Calculated properties

Formula & Functional & Remark & Result \\
\hline
Mg$_3$P$_2$O$_8$(011) on Sr$_3$BiN(110) & r²SCAN+rVV10 & - & work of separation 0.977 J/m^2; shortest nearest-neighbor distance across the interface 1.97 angstrom; interfacial dipole shift 1.22 eV \\
BaNbO$_3$(100) on VN(100) & r²SCAN+rVV10 & - & work of separation 2.88 J/m^2; shortest nearest-neighbor distance across the interface 2.09 angstrom; contact potential difference Φ(BaNbO$_3$) − Φ(VN) -1.29 eV \\
CrB$_4$(101) on ZrIr$_3$(100) & r²SCAN+rVV10 & - & work of separation 5.28 J/m^2; shortest nearest-neighbor distance across the interface 2.18 angstrom; contact potential difference Φ(CrB$_4$) − Φ(ZrIr$_3$) 0.563 eV \\
Ti$_5$Si$_4$(001) on HfN(100) & r²SCAN+rVV10 & - & work of separation 2.39 J/m^2; shortest nearest-neighbor distance across the interface 2.05 angstrom; contact potential difference Φ(Ti$_5$Si$_4$) − Φ(HfN) 1.49 eV \\
Ir(001) deposited on orthorhombic perovskite-type LaScO$_3$(100) & r²SCAN+rVV10 & this method failed a lab check: a work of adhesion's change between two substrates & work of separation 2.14 J/m^2; adhesion energy W$_{ad}$ (capped at twice the metal's surface energy) 2.14 J/m^2; equilibrium wetting angle θ$_{eq}$ 113 ° \\
Re(0001) deposited on B-type pentoxide-type Nb$_2$O$_5$(110) & r²SCAN+rVV10 & this method failed a lab check: a work of adhesion's change between two substrates & work of separation 1.59 J/m^2; adhesion energy W$_{ad}$ (capped at twice the metal's surface energy) 1.59 J/m^2; equilibrium wetting angle θ$_{eq}$ 120 ° \\
Pm-3m MgPd(100) on Pbcn Rh2S3(100) & r²SCAN+rVV10 & this method failed a lab check: work of separation & work of separation 2.30 J/m^2 \\
P-3m1 CaMg2As2(10-11) on P-3m1 CaCd2P2(10-11) & r²SCAN+rVV10 & - & work of separation 1.42 J/m^2; shortest nearest-neighbor distance across the interface 2.56 angstrom; interfacial dipole shift -0.467 eV \\
Pm-3m Ti3AlC(111) on P63/mmc Ti2AlN(0001) & r²SCAN+rVV10 & - & work of separation 5.84 J/m^2; shortest nearest-neighbor distance across the interface 2.12 angstrom; contact potential difference Φ(Ti$_3$AlC) − Φ(Ti$_2$AlN) 0.469 eV \\
CaS(100) on Pb$_2$O$_3$(10$\bar{1}$) & r²SCAN+rVV10 & - & work of separation 0.700 J/m^2; shortest nearest-neighbor distance across the interface 2.28 angstrom; interfacial dipole shift -0.557 eV \\
Rh(111) on B$_6$O(0001) & r²SCAN+rVV10 & this method failed a lab check: work of separation & work of separation 4.79 J/m^2 \\
ZnSe(110) on ZnCN$_2$(110) & r²SCAN+rVV10 & - & work of separation 0.423 J/m^2; shortest nearest-neighbor distance across the interface 2.03 angstrom; interfacial dipole shift -0.109 eV \\